hydroxylated α-cristobalite SiO2(101) with 4.9 single silanols per nm², reaction O-AlMe(OiPr)* + O3 → O-Al(OiPr)(CH2-OOOH)* (oxidant's insertion; following O-H* + AlMe2(OiPr) → O-AlMe(OiPr)* + CH4; the grafted Al is bonded to one O and one OH of the surface), 1.63 nm² cell by HSE06-D3(BJ)//r2SCAN+rVV10 (remark: not checked against measurements; one determinant describes ozone poorly) → energy barrier measured from the adsorbed state 0.52 eV, transition-state energy relative to the separated reactants 0.24 eV, backward reaction barrier 2.09 eV, overall energy barrier (largest rise from any state to a later one) 0.52 eV
pseudomorphic V on Fe(100), 1 monolayer by r2SCAN+rVV10 → electronic work function (EWF) 3.66 eV, minimum first-layer–substrate Fe distance 2.44 angstrom, mean Bader charge per first-layer atom 0.50 e, magnitude of the Hirshfeld spin moment per top-layer atom 2.54 μ_B, surface d-band center vs. EF, top layer 0.58 eV
dimer-reconstructed Si0.5Ge0.5(100) bearing OH on Si and H on Ge in all dimers, in an alternating left-right pattern along the row, Cl atom (bonded to Mo; one of 2 alike) of intact adsorbed MoO2Cl2, coverage 0.82 per nm² by r2SCAN ΔSCF on r2SCAN+rVV10 geometries (remark: not checked against measurements; one random arrangement of the alloy; at best metastable, as a reacted form is lower) → initial-state contribution to the chlorine 2p3/2 chemical shift from chlorine bonded to molybdenum in MoO2Cl2 vapour -0.86 eV
the gas-phase reaction Zr(nBu)Cl3 → ZrCl3 + nBu by r2SCAN-D4//PBE0-D3(BJ) (remark: not checked against measurements) → BDE at 298 K 265.1 kJ mol⁻¹
decomposition of adsorbed Al(acac)I into adsorbed AlI and adsorbed acetylacetonate on IrAl(110) with Al/Ir termination, acac: acetylacetonate by harmonic transition-state theory on r2SCAN+rVV10//rev-vdW-DF2 (remark: the same calculation in rev-vdW-DF2 missed its lab check on barriers; DFT didn't follow the whole path) → log10 k_fwd (s⁻¹) at 200 °C -3.2, log10 k_fwd (s⁻¹) at 300 °C -0.3, log10 k_fwd (s⁻¹) at 400 °C 1.7, log10 of the reverse rate constant in s⁻¹ at 300 °C, per site at unit coverages 7.5
MoI2 adsorbed on the Si-terminated Mo5Si3(110) surface by rev-vdW-DF2 → shortest Mo–Si bond length between adsorbate and surface 2.38 angstrom, shortest molybdenum-molybdenum bond from adsorbate to surface 2.83 angstrom, shortest I–Mo bond length between adsorbate and surface 2.81 angstrom, Mo–I bond distance in the adsorbate 2.83 angstrom
gaseous ZnH(NMe2), name: (dimethylamido)hydridozinc by ωB97X-D3(BJ) → Hirshfeld charge on Zn 0.45 e, Hirshfeld (stockholder) charge of the terminal H directly attached to the central Zn -0.16 e, dimethylamido ligand charge (Hirshfeld) -0.29 e
pristine copper (111) substrate, F atom (bonded to 2 Cu of the surface) of intact adsorbed IF5, coverage 1.14 per nm² by r2SCAN on r2SCAN+rVV10 geometries (remark: partly dissociated, with a bond stretched by over 18%) → Bader atomic charge q(F) in the electronic ground state -0.71 e, Bader charge of F with the core hole (hole charge included) -0.07 e, adsorbate Bader electron gain in the core-hole state (overstates charge transfer) 0.51
amorphous SiO2 between W(110) electrodes with 1.8 more O per nm², W atom (bonded to 1 O at 2.34 Å and 10 W at 2.65 to 3.18 Å; in the electrode's outer plane) in a stack by r2SCAN ΔSCF (remark: atoms' shifts narrowly missed their lab check; one small model of the interface; the stack has a lower, rebuilt form) → XPS binding energy of W 4f7/2 with respect to the Fermi level, calibrated to a single experimental line 31.01 eV, ΔEB(W 4f) relative to the mean line inside the electrode -0.10 eV
gas-phase dissociation TaO(OMe)2 → TaO(OMe) + OCH3 by CCSD(T)//ωB97X-D3(BJ) (remark: not checked against measurements) → dissociation energy at 0 K 4.96 eV
gas-phase dissociation HfCl2(NEtMe) → HfCl(NEtMe) + Cl by r2SCAN-D4//ωB97X-D3(BJ) (remark: not checked against measurements; the spin-orbit correction may lower a closed shell slightly too much) → dissociation energy at 0 K 5.44 eV
SiCl3I adsorbed on Si-terminated tetragonal MoSi2(112) by rev-vdW-DF2 (remark: this method missed its lab check) → ΔE_ads (negative for stable adsorption) -0.52 eV, formation energy (gas-phase reference states: HCl, SiH4, HI, H2) -3.52 eV
substitutional Ge_Zr defect at the (010) 180° domain wall of Pca2_1 ZrO2, with the tetragonal pattern reversed and the polar layers in register, which is locally Pbca, charge 0, defect at (0, 0, 0) of the non-polar parent's cell, one defect per 54 Å² of wall, wall moving with oxygen crossing the cation plane by LDA on r2SCAN+rVV10 geometries (remark: not checked against measurements) → activation energy for the domain wall to step through the defect (easier direction) 0.491 eV, energy barrier for the domain wall to step through the defect in the harder direction 0.755 eV, overall DW propagation barrier across the defect site (easier direction) 1.007 eV, ΔE_barrier for the DW to pass the defect, overall, harder direction 1.007 eV, domain-wall propagation barrier in the absence of the defect, at equal wall area 0.690 eV
initially bare amorphous InGaZnO4 surface at an adsorbed HF coverage of 6.0 nm⁻², 1.16 nm² cell by r2SCAN+rVV10 (remark: a rebuilt layer, which a real surface needn't reach; one patch of a glass that a learned potential made) → mean Bader charge (added F bonded to 1 In and 1 Zn) -0.77 e, mean F-In bond length (added F bonded to 1 In and 1 Zn) 2.099 Å, mean F-Zn bond length (added F bonded to 1 In and 1 Zn) 2.096 Å
gaseous benzenethiol (PhSH), C atom (bonded to 2 C and S), isolated molecule by r2SCAN+rVV10 → internuclear distance of the carbon-carbon bond 1.40 angstrom, d(C–S) 1.76 angstrom
amorphous InGaO_x (In/Ga = 1/1), In atom (bonded to 5 O at 2.03 to 2.31 Å), defect-free, quenched sample 4 by HSE06 on r2SCAN geometries (remark: such values missed their lab check, which had only other elements; a learned potential made the glass) → ¹¹⁵In NQCC (C_Q) -385 MHz